Simulation summary

When an adlayer of NH3 on Ir(111) (1.03 nm² cell) is calculated with r2SCAN+rVV10//rev-vdW-DF2, the mean adsorption energy per adsorbate (negative if bound) (1.0 per nm²) is -1.47 eV, the mean adsorption energy per adsorbate (negative if bound) (1.9 per nm²) is -1.37 eV, the mean adsorption energy per adsorbate (negative if bound) (2.9 per nm²) is -1.27 eV, the mean adsorption energy per adsorbate (negative if bound) (3.9 per nm²) is -1.20 eV, the mean adsorption energy per adsorbate (negative if bound) (4.8 per nm²) is -1.03 eV and the mean adsorption energy per adsorbate (negative if bound) (5.8 per nm²) is -0.94 eV.
When the gas-phase dissociation AlMe2(SiCl3) → AlMe2 + SiCl3 is calculated with CCSD(T)//ωB97X-D3(BJ) (remark: not checked against measurements), the bond dissociation energy at 0 K is 3.24 eV.
We ran DD-r2SCAN on Re replacing Hf in monoclinic hafnium(IV) oxide (spin-polarized, total moment 2 μB at charge state -1 and 3 μB at charge state -2) (remark: a lower electronic state was found; one charge is never the lowest (negative U); the spin is unsure; the host also self-traps holes; such values missed their lab check) and found that its vertical emission energy if radiative (hole capture at charge -2) is 3.30 eV.
When Y/Al co-doped CaTiO$_{3}$ perovskite (3 Y replacing Ca and 3 Al replacing Ti per 8 f.u.) (stress-free P1 structure, one SQS configuration) is calculated with r2SCAN+rVV10 (remark: not checked against measurements), the calculated band gap is 2.78 eV.
When the reaction [C5H9O2]* + MoO2Cl2 → Cl* + [C5H9O2]MoO2Cl at a full inhibitor layer of pivalic acid (bound by tBuCOOH + NH2* → C5H9O2* + NH3; 3.4 per nm²) on a-Si$_{3}$N$_{4}$ slab terminated by NH$_{2}$ (4.3 nm⁻²) and NH (4.3 nm⁻²) (surface cell area 1.16 nm²) is calculated with rev-vdW-DF2//r2SCAN+rVV10 (remark: not checked against measurements; a higher saddle may lie on the way; an unconfirmed saddle; its edge-sharing tetrahedra may be unusually reactive; one patch of a glass that a learned potential made; the slab has a lower form), the transition-state energy (relative to the separated reactants) is 1.99 eV and the activation barrier (from the adsorbed state) is 2.27 eV.
When the intermediate in the aqueous cleavage of the Si-O bond of Si(OH)3-OSi(OH)3 (a cluster model of SiO2) by F⁻ with NH4⁺ (3 further explicit waters, etchant at 1 mol/L, its parts already together, associative path; at this point: adduct) is calculated with B3LYP-D4/C-PCM, the Si-O distance (bond to the leaving group) is 1.730 Å, the Si-F distance (new bond) is 1.738 Å and the angle between the new bond and the bond to the leaving group is 176 degrees.
We ran r2SCAN-D4//ωB97X-D3(BJ) on gas-phase CHF$_{2}$CHF$_{2}$ fragmenting into CHF$_{2}$CF$_{2}$ and atomic hydrogen (parent molecule: 1,1,2,2-tetrafluoroethane) (remark: not checked against measurements) and found that its bond dissociation energy at 0 K is 4.13 eV.
We ran HSE06 on r2SCAN geometries on an O vacancy holding two H (charge +1; with a neutral H atom or a hole on O) in non-crystalline In-Zn oxide of metal composition In:Zn = 1:3 (remark: not checked against measurements; a learned potential made the glass; such forms are almost never the stable ones; some sites aren't minima in HSE06; some sites ionize in HSE06) and found that its standard deviation of the whole ESR pattern from In, Ga and H hyperfine splittings (mean over 4 sites) is 14.2 mT, its standard deviation of the whole ESR pattern from In, Ga and H hyperfine splittings (lowest of 4 sites) is 9.9 mT, its standard deviation of the whole ESR pattern from In, Ga and H hyperfine splittings (highest of 4 sites) is 19.7 mT and its scatter (1σ) of the standard deviation of the whole ESR pattern from In, Ga and H hyperfine splittings (over 4 sites) is 4.1 mT.
When cyclo[C(CHCH3)CHCHCHCH] adsorbed on Al-terminated RuAl(100) precovered with 7.4 Al per nm² (1.07 nm² cell) is calculated with rev-vdW-DF2 (remark: an adsorbed state may be short-lived), the shortest bond from adsorbate C to surface Al is 2.10 Å and the longest C-C bond length within the adsorbate is 1.52 Å.
We ran r2SCAN+rVV10 on the band of the skeletal bend at C bonded to As and three C (mixed with the rock of CH3 bonded to C; the 3rd highest in wavenumber of 3 such; 2 modes per cell) at the reacting site after the step AsH2C(CH3)3(g) → AsHC(CH3)3* + H* (at two bonded surface atoms (bare Al and bare As)) on clean AlAs(110) (1.4 nm² surface cell) (remark: the product may have lower forms) and found that its harmonic wavenumber of the band's lowest mode is 385 cm-1 and its harmonic wavenumber of the band's highest mode is 390 cm-1.
When an O atom (bonded to 3 In; 3.05 Å from the defect) at an O vacancy holding one H (charge +1; as H on metal; the missing O was bonded to 3 In; nearest metals In at 2.0 Å, In at 2.2 Å, In at 2.3 Å, Ga at 3.2 Å and Zn at 3.6 Å) in underdense amorphous InGaZnO$_{4}$ of density 4.75 g/cm³ is calculated with HSE06 on r2SCAN geometries (remark: such values missed their lab check; a learned potential made the glass), the quadrupole coupling C_Q of ¹⁷O is 6.08 MHz.
When polar o-HfO$_{2}$ with 6.25% of the cations replaced by Ti (-1% biaxial strain relative to the polar phase's (001) plane, lowest-energy orientation for this phase, one Hf$_{30}$Ti$_{2}$O$_{64}$ SQS cell) is calculated with LDA (remark: not checked against measurements), the energy relative to the polar Pca21 film is 0.0 meV per formula unit.
When amorphous indium gallium oxide (In:Ga = 1:2 in atomic ratio) with interstitial hydrogen is calculated with HISS (remark: a learned potential made the glass; not checked against measurements; some of its traps are shallow in r2SCAN, and may ionise in a larger cell), the standard deviation over sites of the transition level (+1/-1) is 0.23 eV and the standard deviation over sites of the transition level (+1/-1, after any downhill hop at each charge) is 0.22 eV.
When SiHCl$_{3}$ on the bare (111) surface of bixbyite Y$_{2}$O$_{3}$ (coverage 0.52 per nm², reacted: split into SiHCl2 (on O) and Cl (on Y), 1 Si-Cl bond opened) is calculated with HSE06-D3//r2SCAN+rVV10 (remark: not checked against measurements; other products may be lower), the reactive adsorption energy from the gas (negative if exothermic) is -4.22 eV.
We ran PBEsol in Quantum ESPRESSO on r2SCAN+rVV10 geometries on a short-circuited TiC(111)/Al$_{0.67}$Sc$_{0.33}$N(0001)/TiC(111) capacitor with a wurtzite film and C-terminated electrodes (single-domain film 8 cation planes thick, less abundant cation ordered in zigzag chains, TiC in the rock-salt structure strained to match the film) (remark: not checked against measurements; the electrode is strained by up to 7.1%; an electrode reconstructed; an interface reacted; a band edge is near the Fermi level in r2SCAN+rVV10, so carriers may spill into the film) and found that its out-of-plane electric field in the film (negative if it opposes the polarization) is -7.8 MV/cm.
We ran ωB97X-D3(BJ) on gaseous RuCp2⁺ (doublet, cation of: bis(cyclopentadienyl)ruthenium) and found that its shortest Ru-C distance (center to ligand) is 2.173 Å, its longest Ru-C distance (center to ligand) is 2.259 Å and its Cp-Ru-Cp angle is 179 degrees.
We ran transition-state theory on rev-vdW-DF2//r2SCAN+rVV10 on the reaction O-Mo(NtBu)2(NMe2)* + H → O-Mo(NtBu)2* + HNMe2 (ligand's removal by a hydrogen atom; following O-H* + Mo(NtBu)2(NMe2)2 → O-Mo(NtBu)2(NMe2)* + HNMe2; the grafted Mo is bonded to one O of the surface) on α-cristobalite SiO2(101) with 4.9 single silanols per nm² (1.63 nm² cell) (remark: not checked against measurements; the surface has already gained unpaired spins) and found that its log10 of the rate constant of crossing the barrier in s⁻¹ (from the adsorbed state, 100 °C) is 9.7, its log10 of the rate constant of crossing the barrier in s⁻¹ (from the adsorbed state, 200 °C) is 10.4, its log10 of the rate constant of crossing the barrier in s⁻¹ (from the adsorbed state, 300 °C) is 10.9 and its log10 of the rate constant of crossing the barrier in s⁻¹ (from the adsorbed state, 400 °C) is 11.2.
When Ce-doped monoclinic Hf$_{0.5}$Zr$_{0.5}$O$_{2}$ (P21/c) with 12.5% of cation sites substituted (-2% biaxial strain relative to the polar phase's (001) plane, lowest-energy orientation for this phase, one Hf$_{14}$Zr$_{14}$Ce$_{4}$O$_{64}$ SQS cell) is calculated with r2SCAN+rVV10 (remark: the monoclinic phase is strongly distorted), the effective coordination number of Ce is 6.5, the mean bond length of Ce is 2.245 Å, the effective coordination number of Hf is 6.6, the mean bond length of Hf is 2.115 Å, the effective coordination number of Zr is 6.6 and the mean bond length of Zr is 2.129 Å.
When the reaction [C2H5O]* + MoOCl4 → Cl* + [C2H5O]MoOCl3 at a full inhibitor layer of ethanol (bound by EtOH + OH* → C2H5O* + H2O; 5.4 per nm²) on a-Al$_{2}$O$_{3}$ (7.2 OH/nm²) (surface cell area 1.11 nm²) is calculated with r2SCAN+rVV10 (remark: not checked against measurements; from a constrained structure, not a true saddle; one patch of a glass that a learned potential made; the slab has a lower form), the transition-state energy (relative to the separated reactants) is -0.12 eV and the activation barrier (from the adsorbed state) is 0.39 eV.
When an O atom (bonded to 3 Ga at 1.82 to 1.90 Å; 1.1 Å into the β-Ga2O3 from the interface) in a stack of Al$_{2}$O$_{3}$ (amorphous) on Ga$_{2}$O$_{3}$($\bar{2}$01) (β phase) is calculated with r2SCAN ΔSCF on HSE06 geometries (remark: atoms' shifts narrowly missed their lab check; one small model of the interface; the glass has partly ordered), the core-level O 1s binding-energy shift (relative to the mean line inside the β-Ga2O3) is 0.25 eV.
When Re lattice sites left vacant at random in AlRe$_{2}$ (I4/mmm) (defect-to-lattice-site ratio 6.2:100, corresponding to 9% of the rhenium positions) is calculated with r2SCAN on PBEsol geometries, the rough share of the projected density of states at the Fermi level (on Al) is 2 % and the rough share of the projected density of states at the Fermi level (on Re) is 98 %.
We ran RPBE on r2SCAN+rVV10 geometries on one Pb atom on suspended single-layer 1H-WSe$_{2}$ with two vertically aligned Se vacancies, one per face (remark: the same calculation in r2SCAN+rVV10 missed its lab check) and found that its binding energy (at its deepest site, against the free atom, positive if bound) is 1.81 eV, its energy relative to the free atom (at the transition state for passing through) is 2.08 eV, its energy relative to an adatom on the pristine sheet (at its deepest site) is -1.39 eV and its energy relative to an adatom on the pristine sheet (at the transition state for passing through) is 2.50 eV.
When an N atom (in C8H23N4Zr; bonded to 2 C and Zr) of reacted Zr(NMe2)4 (split into C8H23N4Zr (on W) and H (on W)) on bare (110)-oriented tungsten surface (θ = 0.88 nm⁻²) is calculated with RPBE ΔSCF on r2SCAN+rVV10 geometries (remark: its lab check passed, but had no case like this; other products may be lower; the hole is probably overscreened in this small cell; a charge-transfer final state, so the main line may lie higher), the core-level N 1s binding energy (from the Fermi level, calibrated to one measured line) is 398.26 eV.
When the gas-phase dissociation SiH(NMe2)2 → SiH(NMe2) + NMe2 is calculated with B2GP-PLYP-D3(BJ)//ωB97X-D3(BJ) (remark: not checked against measurements), the bond dissociation energy at 0 K is 2.23 eV.